Calculated properties

## SnGe4Si in P1, neutral Sn-on-Ge antisite (site 3 of 8), 24-atom cell
DFT (LDA) results
near-Fermi-level density of states (DOS, window half-width ≈ 0.4 eV): 0.063 states/eV per atom

## Ca2Pd4ZnGe3 in P-4m2, Ag substituting for Pd (site 1 of 3), 1 in 16
hybrid DFT (HSE06) results
near-Fermi-level density of states (DOS, window half-width ≈ 0.4 eV): 0.392 states/eV per atom

## Fe$_8$In in C2/m
hybrid DFT (HSE06) results
near-Fermi-level density of states (DOS, window half-width ≈ 0.4 eV): 0.422 states/eV per atom
spin polarisation in the vicinity of the Fermi level: -51.09 %
max. atomic spin moment m$_s$: 3.023 μB

## Ba2In5Al3 in C222
r2SCAN+SOC results
near-Fermi-level density of states (DOS, window half-width ≈ 0.4 eV): 0.258 states/eV per atom

## HfMoN in P4/nmm, point defect $\mathrm{Zr_{Hf}}$, 25% Zr
MS0 results
near-Fermi-level density of states (DOS, window half-width ≈ 0.4 eV): 0.379 states/eV per atom

## NbMo5Ir2 in P-4m2, Fe substituting for Mo (site 1 of 2), 1 in 20
DFT-PBEsol results
near-Fermi-level density of states (DOS, window half-width ≈ 0.4 eV): 1.038 states/eV per atom
spin polarisation in the vicinity of the Fermi level: -4.20 %
total spin moment m$_s$ of the cell: 1.798 μB
max. atomic spin moment m$_s$: 1.963 μB

## As$_2$Te$_5$ in C2/m, point defect $\mathrm{V_{Te}}$[0] (2-fold site), 35-atom cell
r2SCAN+D3(BJ) results
near-Fermi-level density of states (DOS, window half-width ≈ 0.4 eV): 0.246 states/eV per atom

## Sn$_3$GeSi$_{12}$ in Cm, point defect $\mathrm{V_{Sn}}$[0] (next to 3 Si and 1 Sn), 32-atom cell
MS-B86bl results
near-Fermi-level density of states (DOS, window half-width ≈ 0.4 eV): 0.131 states/eV per atom

## Nb$_2$Mo$_2$S$_5$Se$_3$ in P1, point defect $\mathrm{Sb_{Se}}$ (site 1 of 3), 1 in 6
r2SCAN+D3(BJ) results
near-Fermi-level density of states (DOS, window half-width ≈ 0.4 eV): 0.524 states/eV per atom

## Zr$_3$C$_2$ in R$\bar{3}$m, point defect $\mathrm{H_{i}}$[0], 35-atom cell
HLE17 results
near-Fermi-level density of states (DOS, window half-width ≈ 0.4 eV): 0.575 states/eV per atom

## V6MoAl in Pm-3, neutral Mo-on-V antisite, 32-atom cell
DFT-PBEsol results
near-Fermi-level density of states (DOS, window half-width ≈ 0.4 eV): 1.013 states/eV per atom

## Ba6PtNi in P-31c
DFT-PBEsol results
near-Fermi-level density of states (DOS, window half-width ≈ 0.4 eV): 0.849 states/eV per atom
Hill shear modulus: 9.09 GPa
Young's modulus (Voigt–Reuss–Hill average): 22.73 GPa
second-order elastic constant C$_{11}$: 25.95 GPa
second-order elastic constant C$_{12}$: 8.59 GPa
second-order elastic constant C$_{13}$: 9.01 GPa

## Sr$_2$MgRh$_4$Ge$_3$ in C222, point defect $\mathrm{Al_{Ge}}$ (4-fold site), 1 in 9
DFT-PBEsol results
near-Fermi-level density of states (DOS, window half-width ≈ 0.4 eV): 0.405 states/eV per atom

## L12 VCo$_3$
optB88-vdW results
near-Fermi-level density of states (DOS, window half-width ≈ 0.4 eV): 0.994 states/eV per atom

## MgRh$_4$In$_3$ in I4/mmm, point defect $\mathrm{Tl_{In}}$ (site 1 of 2), 8.33% Tl
DFT (r2SCAN) results
near-Fermi-level density of states (DOS, window half-width ≈ 0.4 eV): 0.250 states/eV per atom

## Ru5Rh2Al7 in P2/m, Sn substituting for Al (site 3 of 4), 1 in 14
HISS results
near-Fermi-level density of states (DOS, window half-width ≈ 0.4 eV): 0.249 states/eV per atom

## MoPd$_4$ in I4/m, point defect $\mathrm{H_{i}}$[0], 30-atom cell
hybrid DFT (HSE06) results
near-Fermi-level density of states (DOS, window half-width ≈ 0.4 eV): 0.545 states/eV per atom

## MgLaNi$_2$As$_2$ in C2/m, point defect $\mathrm{Cd_{Mg}}$, 1 in 4
optPBE-vdW results
near-Fermi-level density of states (DOS, window half-width ≈ 0.4 eV): 0.501 states/eV per atom

## MnCoPtZn in F$\bar{4}$3m
DFT (r2SCAN) results
near-Fermi-level density of states (DOS, window half-width ≈ 0.4 eV): 0.635 states/eV per atom
spin polarisation in the vicinity of the Fermi level: -35.54 %
max. atomic spin moment m$_s$: 3.651 μB

## AlB2-type YB$_2$ in P6/mmm, point defect $\mathrm{K_{Y}}$, 1 in 8
HISS results
near-Fermi-level density of states (DOS, window half-width ≈ 0.4 eV): 0.213 states/eV per atom

## In$_8$N$_7$As in Pm, point defect $\mathrm{V_{In}}$[0] (site 5 of 8), 32-atom cell
DFT (r2SCAN) results
remark: doubtful: the cell, or its vacuum, may be too small for this result
near-Fermi-level density of states (DOS, window half-width ≈ 0.4 eV): 0.225 states/eV per atom

## Ti2AlSn in P4/mmm, neutral Al vacancy, 32-atom cell
DFT-PBEsol results
near-Fermi-level density of states (DOS, window half-width ≈ 0.4 eV): 0.849 states/eV per atom

## Ti$_5$ZnGa$_2$ in C2/m
SOGGA results
near-Fermi-level density of states (DOS, window half-width ≈ 0.4 eV): 0.991 states/eV per atom

## Sc$_4$IrPt$_2$Zn in R$\bar{3}$m, point defect $\mathrm{Mg_{Sc}}$ (8-fold site), 1 in 16
optPBE-vdW results
near-Fermi-level density of states (DOS, window half-width ≈ 0.4 eV): 0.565 states/eV per atom

## FePd5Au2 in I4/mmm, Os substituting for Fe, 1 in 4
hybrid DFT (HSE06) results
near-Fermi-level density of states (DOS, window half-width ≈ 0.4 eV): 0.480 states/eV per atom
spin polarisation in the vicinity of the Fermi level: 1.56 %
total spin moment m$_s$ of the cell: 0.847 μB
max. atomic spin moment m$_s$: 3.909 μB

## Co3Ni2Ag3 in Cmmm
DFT-PBEsol results
near-Fermi-level density of states (DOS, window half-width ≈ 0.4 eV): 1.298 states/eV per atom
spin polarisation in the vicinity of the Fermi level: -75.95 %
max. atomic spin moment m$_s$: 1.787 μB
E$_{MCA}$ (positive: easy axis, negative: easy plane): 0.020 meV per atom
MAE per unit volume (positive for easy-axis anisotropy): 0.248 MJ/m³
orbital moment of the most magnetic element: 0.125 μB

## ScNbSi in P4/nmm
DFT-PBEsol results
remark: doubtful: the average over energy may be far from the value at the Fermi level itself, and can even change the other way
near-Fermi-level density of states (DOS, window half-width ≈ 0.4 eV): 0.793 states/eV per atom

## Nb$_2$Ru$_3$Al in P4/mmm
r2SCAN+D3(BJ)-ATM+SOC results
near-Fermi-level density of states (DOS, window half-width ≈ 0.4 eV): 0.763 states/eV per atom

## GdNiPd3In in R3m
DFT (r2SCAN) results
near-Fermi-level density of states (DOS, window half-width ≈ 0.4 eV): 0.554 states/eV per atom
spin polarisation in the vicinity of the Fermi level: 13.25 %
max. atomic spin moment m$_s$: 6.830 μB

## Eu$_3$Cu$_2$Zn$_2$P$_4$ in P$\bar{3}$m1
HSE12s results
near-Fermi-level density of states (DOS, window half-width ≈ 0.4 eV): 0.058 states/eV per atom
spin polarisation in the vicinity of the Fermi level: 86.52 %
max. atomic spin moment m$_s$: 6.968 μB

## W$_3$GeSi$_5$ in Fmm2, point defect $\mathrm{Ge_{W}}$[0] (next to 3 Ge and 7 Si), 27-atom cell
AM05 results
near-Fermi-level density of states (DOS, window half-width ≈ 0.4 eV): 0.229 states/eV per atom

## SnGe$_3$ in R3m, point defect $\mathrm{Ge_{Sn}}$[0] (site 1 of 2), 32-atom cell
DFT-PBEsol results
near-Fermi-level density of states (DOS, window half-width ≈ 0.4 eV): 0.088 states/eV per atom